{"formula": "WN", "sg": "Pm-3m, No. 221", "case": "In_{i}", "xc": "DFT (r2SCAN)", "remark": "not checked against measurements; it pushes an atom of W off its site", "solution energy (against bulk In) [eV]": 4.40}
{"formula": "otherwise clean GaP(110) surface", "case": "reaction C2H5* + H* → C2H6(g) (recombinative desorption) at two top atoms that face each other across a trough (Ga-C2H5 and P-H), 1.25 nm² cell", "xc": "HSE06-D3(BJ)//r2SCAN+rVV10", "remark": "not checked against measurements", "reaction energy (to the separated products) [eV]": -0.20, "reaction energy (to the adsorbed products, before desorption) [eV]": -0.52, "desorption energy of the gaseous product [eV]": 0.32}
{"formula": "reaction Hf(CH3)2Cp2* → Hf(CH3)2(Cp)* + (Cp)* on Hf/N-terminated HfN(100)", "xc": "harmonic transition-state theory on rev-vdW-DF2", "remark": "this method missed its lab check on barriers; the saddle is mainly another motion than the bond's breaking", "log10 of the backward rate constant in s⁻¹ (300 °C, per site at unit coverages)": -12.0, "log10 of the reaction probability per collision from the gas (300 °C)": -4.4}
{"formula": "Ta substituting for Si at the tetragonal MoSi2(110)/Ti-terminated TiN(111) coincidence interface", "case": "most stable site, one solute atom per 0.71 nm², matched at 4:9 surface cells, rotated by 0.1°, TiN strained by 0.9% and 0.6%", "xc": "DFT (r2SCAN)", "remark": "an idealized interface, with no sites tried inside the TiN", "Voronoi volume of the Ta solute [Å³]": 15.0}
{"formula": "adsorbate-free Ge(100) with tilted dimers in a p(2×2) arrangement", "case": "band of the skeletal bend at N bonded to two C and Ge (mixed with the Ge-N stretch of N bonded to two C and Ge; motion of the slab's own bonds; one mode per cell) at the reacting site after the step SiMe3(NMe2) → SiMe3* + NMe2*, 1.3 nm² cell", "xc": "rev-vdW-DF2", "remark": "not checked against measurements; the product may have lower forms", "infrared intensity (per cell, field normal to the surface) [km/mol]": 1.9}
{"formula": "product complex of the gas-phase abstraction Ni(Me-amd)2 + OH → Ni(CH3NC(CH3)NCH2)(Me-amd) + H2O", "case": "doublet; Me-amd: N,N'-dimethylacetamidinate", "xc": "PBE0-D3(BJ)//ωB97X-D3(BJ)", "remark": "not checked against measurements", "enthalpy at 298 K relative to the separated reactants [kJ/mol]": -170.1}
{"formula": "(OH + H)/Si(100)-(2×1) with one pair on every dimer and all pairs oriented alike along the row", "case": "band of the O-H stretch of OH bonded to Si (one mode per cell) at the reacting site before the step O-H* + O-MoO2Cl* → (O)2MoO2* + HCl (earlier: MoO2Cl2 binds at O-H and loses Cl as HCl), 1.2 nm² cell", "xc": "r2SCAN+rVV10", "mean length of the stretching bonds [Å]": 0.963, "Cartesian force constant between the bond's two atoms (along the bond) [eV/Å²]": 49.3}
{"formula": "the reaction Ir(cyclo[CCH2CH2CHCHCH2CH2CH])(Cp)* → Ir(Cp)* + cyclo[CCH2CH2CHCHCH2CH2CH]* on Ir(100)", "xc": "RPBE//rev-vdW-DF2", "remark": "this method puts whole depositions too far uphill; an adsorbate's ring lies on the surface, and has nearly left its metal", "reaction energy (each species adsorbed separately) [eV]": -0.67}
{"formula": "the reaction HCOOH* → HCO* + OH* on Mo(110) precovered with 1.7 C6H6 per nm²", "case": "1.75 nm² cell", "xc": "harmonic transition-state theory on rev-vdW-DF2", "remark": "this method missed its lab check on clean surfaces' barriers; any barrier to entering the layer is left out", "log10 of the reaction probability per collision from the gas (300 °C, if the layer doesn't block it)": 0.0}
{"formula": "hydrogenated amorphous SiC with 42 atomic percent hydrogen (simulated as Si40C44H60)", "case": "reaction Si-Si + CH3OH → Si-OCH3 + H-Si of one molecule with one Si-Si bond, at one 2.39 Å bond picked for a low transition state, with the attacked Si bonded to 2 C and 2 Si, and the leaving Si to 1 H, 2 C and 1 Si at angles of 98°, 116° and 116° to the bond", "xc": "r2SCAN+rVV10", "remark": "the glass is a bond-switching model", "zero-point correction to the energy of the molecule beside the bond before it reacts (relative to the free gas and the empty glass) [eV]": 0.08, "zero-point correction to the transition-state energy (relative to the free gas and the empty glass) [eV]": -0.05, "zero-point correction to the reaction energy (from the free gas and the empty glass) [eV]": 0.04}
{"formula": "bare Co(0001) facet", "case": "reaction WF4* → WF3* + F* (further dissociation; following WF6 → WF5* + F* and then WF5* → WF4* + F*; the grafted W is bonded to five Co of the surface), 0.84 nm² cell", "xc": "transition-state theory on rev-vdW-DF2//r2SCAN+rVV10", "remark": "not checked against measurements; a higher saddle may lie on the way", "log10 of the rate constant of crossing the barrier in s⁻¹ (100 °C)": -2.4, "log10 of the rate constant of crossing the barrier in s⁻¹ (200 °C)": 1.0, "log10 of the rate constant of crossing the barrier in s⁻¹ (300 °C)": 3.2, "log10 of the rate constant of crossing the barrier in s⁻¹ (400 °C)": 4.8}
{"formula": "the reaction Al(CH3CH(CH2)CH3)3* → Al(CH3CH(CH2)CH3)2* + CH3CH(CH2)CH3* on Al/Ni-terminated NiAl(110) precovered with 3.0 (EtCp) per nm²", "case": "1.64 nm² cell", "xc": "rev-vdW-DF2", "remark": "this method missed its lab check on clean surfaces' barriers; only an estimate, as no saddle converged; it binds differently on the clean surface", "energy of the transition state less that on the clean surface, both relative to the gas [eV]": 3.11}
{"formula": "Ge at the Σ7 (0001) twist grain boundary in hcp Ru", "case": "substituting on the most open Ru site, one solute atom per 1.33 nm²", "xc": "DFT (r2SCAN)", "remark": "this method missed its lab check", "segregation energy from a substitutional site in bulk Ru (negative if bound) [eV]": -0.71}
{"formula": "(0001)-oriented β-Si3N4 with 6.0 NH2 and 6.0 NH surface species per nm²", "case": "band of the Si-N stretch of NH2 bonded to Si (mixed with the motion of the slab's own bonds; 2 modes per cell) at the reacting site after the step N-H* + RuCp2 → N-Ru(C5H5)* + CpH, 1.5 nm² cell", "xc": "DFT (PBEsol)", "remark": "such values missed their lab check in r2SCAN+rVV10; the product may have lower forms", "harmonic wavenumber (intensity-weighted mean) [cm-1]": 854}
{"formula": "(CH3)3CNH2(ad) → CH3C(CH2)(CH3)NH2(ad) + H(ad) on EtCp/Rh(111) (EtCp precoverage 1.9 × 10¹⁴ cm⁻²)", "case": "1.57 nm² cell", "xc": "harmonic transition-state theory on RPBE//rev-vdW-DF2", "remark": "any barrier to entering the layer is left out; may be too fast, as any rise to the separated fragments isn't counted", "log10 of the reaction probability per collision from the gas (300 °C, if the layer doesn't block it)": -16.5}
{"formula": "bare (110)-oriented tantalum surface", "case": "ordered monolayer of the carboxylic acid C7H5F9O2 (R-COOH → RCOO* + ½ H2, R = 1H,1H,2H,2H-perfluorohexyl), 3.72 molecules per nm², 2 per cell", "xc": "rev-vdW-DF2", "remark": "this kind of calculation missed its lab check; such tilts were far too large; a carboxylate has bent over, and binds through its carbon too", "mean tilt of the tails from the surface normal [degrees]": 21}
{"formula": "InGaZnO4 in the amorphous state", "case": "Zn atom (bonded to 4 O; to 5 O without the defect; 3.60 Å from the defect) at an O vacancy with one H 2.3 Å away (charge -1; as H on metal; the missing O was bonded to 3 In and 1 Ga; the metals nearest to the vacant site are In at 1.9 Å, In at 1.9 Å, Ga at 2.1 Å, In at 2.6 Å and Ga at 3.6 Å)", "xc": "DFT (r2SCAN)", "remark": "not checked against measurements; a learned potential made the glass; it may ionize in a larger cell; metals trap two of the electrons, and in HSE06 such forms are almost never as stable as charge +1; without the cell's charged background, about 0.2 eV higher per unit of positive charge; with the core hole its sign may differ", "initial-state Zn 1s binding-energy shift (relative to its element's mean in the defect-free film) [eV]": 0.16, "initial-state Zn 1s binding-energy shift (relative to the same atom without the defect) [eV]": 0.32}
{"formula": "gaseous NbI5", "case": "name: niobium pentaiodide", "xc": "binary-encounter-Bethe (BEB) theory on G0W0 levels//ωB97X-D3(BJ)", "remark": "not checked against measurements", "total electron-impact ionization cross section at 70 eV [Å²]": 33.0, "total electron-impact ionization cross section at 100 eV [Å²]": 29.9, "total electron-impact ionization cross section at 200 eV [Å²]": 21.6, "total electron-impact ionization cross section at 500 eV [Å²]": 11.8, "total electron-impact ionization cross section at 1000 eV [Å²]": 6.95}
{"formula": "(100) surface of β-ZrF4 with one ZrF4 unit added", "case": "reaction Zr(OCH3)* + F* + CH3OH(g) → Zr(OCH3)2* + HF(g) at the added Zr atom (originally bonded to 6 F), 1.54 nm² cell", "xc": "r2SCAN+rVV10", "remark": "not checked against measurements; a state may be metastable", "reaction energy of the ligand's uptake [eV]": 0.12}
{"formula": "α-cristobalite SiO2(101) with 4.9 single silanols per nm²", "case": "band of the rock of CH3 bonded to C (the highest in wavenumber of 5 such; one mode per cell) at the reacting site after the step O-HfCl3* + tBuOH → O-HfCl2(OtBu)* + HCl (earlier: HfCl4 binds at O-H and loses Cl as HCl), 1.6 nm² cell", "xc": "r2SCAN+rVV10", "remark": "not checked against measurements; the product may have lower forms", "infrared intensity (per cell, field normal to the surface) [km/mol]": 7.9}
{"formula": "hydroxylated α-Al2O3(0001), with 15.3 bridging OH per nm²", "case": "band of the bend of OH bonded to two Al (mixed with the rock of CH3 bonded to Al; the 4th highest in wavenumber of 4 such; one mode per cell) at the reacting site after the step O-SiMe3* + AlMe3 → O-AlMe2* + SiMe4 (earlier: SiMe3(NMe2) binds at O-H and loses NMe2 as HNMe2), 1.4 nm² cell", "xc": "DFT (PBEsol)", "remark": "not checked against measurements; the product may have lower forms; less sure, as it couples to atoms that were held; rough, from few k-points", "infrared intensity (per cell, summed over both in-plane directions) [km/mol]": 330}
{"formula": "tetragonal (P42/nmc) Hf0.5Zr0.5O2 with Ce on 12.5% of the cation sites", "case": "clamped to the polar phase's (001) plane at -2% biaxial strain, in its own lowest orientation, one quasi-random Hf14Zr14Ce4O64 cell", "xc": "DFT (r2SCAN)", "remark": "the same calculation in r2SCAN+rVV10 missed its lab check; the tetragonal cell has distorted in this method", "energy relative to the polar Pca21 film [meV per formula unit]": 11.2}
{"formula": "amorphous oxide of Ga and Zn in the atomic ratio 1:1", "case": "Ga atom (bonded to 4 O at 1.79 to 1.89 Å), defect-free, quenched sample 3", "xc": "r2SCAN with semicore states", "remark": "such values missed their lab check; a learned potential made the glass", "quadrupole coupling C_Q of ⁷¹Ga [MHz]": -13.4}
{"formula": "amorphous oxide of In and Zn in the atomic ratio 1:5", "case": "In atom (bonded to 5 O; 3.21 Å from the defect) at interstitial H (charge -1; as H on metal; nearest metals Zn at 1.6 Å, Zn at 1.6 Å, Zn at 2.6 Å, Zn at 2.7 Å and Zn at 2.9 Å)", "xc": "HSE06 on r2SCAN geometries", "remark": "such values missed their lab check, which had only other elements; a learned potential made the glass; the structure isn't a minimum in HSE06; usually not the lowest form at this charge; includes a lasting rearrangement of the glass", "quadrupole coupling C_Q of ¹¹⁵In [MHz]": -220}
{"formula": "intermediate IM2 in the attack of HF on GaCl2(H2O)-SbH2 (a molecular model of GaSb) leading to Ga–Sb cleavage in water", "case": "3 further explicit waters, etchant at 1 mol/L, a path on which the metal first binds the new group; at this point: with the bond whole and a new group other than water on the metal", "xc": "B3LYP-D4/C-PCM", "Ga-Sb distance (bond to the leaving group) [Å]": 3.265, "angle between the new bond and the bond to the leaving group [degrees]": 81}
{"formula": "h-BN", "sg": "P63/mmc, No. 194", "case": "v_{N}-Mg_{B} associate, at the measured lattice, charge +1, spin 1/2, about Cs symmetry, nucleus: B with 3 N at 1.42 to 1.44 Å, 1.42 Å from the atom with the most spin, mean of 2 alike", "xc": "r2SCAN on HSE06 geometries", "quadrupole coupling eQVzz/h of ¹¹B [MHz]": 3.81, "net spin on the atom (in its Voronoi cell) [electrons]": -0.001}
{"formula": "(2×2) reconstruction of clean GaAs(111)A", "case": "neutral B atom on Ga's site, 1.66 nm² cell", "xc": "r2SCAN+rVV10", "remark": "this method missed its lab check", "segregation energy from the fifth atomic layer to the top atomic layer (negative if favourable) [eV]": -0.05, "segregation energy from the fifth atomic layer to the third atomic layer (negative if favourable) [eV]": -0.12}
{"formula": "reaction NiCp(NO)* → Ni(cyclo[CCHCHCHCH])(NO)* + H* on Si-terminated NiSi2(111) precovered with 5.2 I per nm²", "case": "1.15 nm² cell", "xc": "r2SCAN+rVV10//rev-vdW-DF2", "remark": "the same calculation in rev-vdW-DF2 missed its lab check on clean surfaces' barriers; it binds differently on the clean surface", "energy of the transition state less that on the clean surface, both relative to the gas [eV]": 0.86}
{"formula": "wurtzite GaN", "sg": "P63mc, No. 186", "case": "N_{i}-Sn_{Ga} associate, in its lowest form at each charge", "xc": "hybrid DFT (HSE06)", "remark": "the pair may not be bound; not checked against measurements", "lowest principal value of the elastic dipole (positive if it expands the crystal) (charge +2, Fermi level at the valence band top) [eV]": 17.6, "middle principal value of the elastic dipole (positive if it expands the crystal) (charge +2, Fermi level at the valence band top) [eV]": 25.0, "highest principal value of the elastic dipole (positive if it expands the crystal) (charge +2, Fermi level at the valence band top) [eV]": 32.9}
{"formula": "ordered In0.5Al0.5P", "sg": "P-4m2, No. 115", "case": "Ag_{Al}", "xc": "DD-RSH-CAM", "distance from the Ag atom to its nearest neighbour, P (charge +2) [Å]": 2.52, "displacement of the Ag atom from the lattice site (charge +2) [Å]": 1.91, "distance from the Ag atom to its nearest neighbour, P (charge 0) [Å]": 2.45, "displacement of the Ag atom from the lattice site (charge 0) [Å]": 0.12, "distance from the Ag atom to its nearest neighbour, P (charge -1) [Å]": 2.49, "displacement of the Ag atom from the lattice site (charge -1) [Å]": 0.03}
{"formula": "amorphous In-Ga-Zn-O (In:Ga:Zn = 1:2:1)", "case": "O atom (bonded to 2 Ga and 2 Zn; 3.49 Å from the defect) at an O vacancy holding one H (charge +1; as H on metal; the missing O was bonded to 2 Ga and 1 Zn; nearest metals Ga at 1.6 Å, Zn at 2.6 Å, Ga at 2.7 Å, Ga at 2.9 Å and Ga at 3.1 Å)", "xc": "LAK on r2SCAN geometries", "remark": "such values missed their lab check; a learned potential made the glass", "quadrupole coupling C_Q of ¹⁷O [MHz]": -3.26}
{"formula": "elementary step Al(C2H5)3I* → Al(C2H5)2I* + C2H5* over Al/Cu-terminated η2-CuAl(001) with lattice axes ordered b < c < a", "xc": "harmonic transition-state theory on r2SCAN+rVV10//rev-vdW-DF2", "remark": "the same calculation in rev-vdW-DF2 missed its lab check on barriers", "log10 of the forward rate constant in s⁻¹ (200 °C)": 8.1, "log10 of the forward rate constant in s⁻¹ (300 °C)": 9.1, "log10 of the forward rate constant in s⁻¹ (400 °C)": 9.7, "log10 of the backward rate constant in s⁻¹ (300 °C, per site at unit coverages)": 2.1}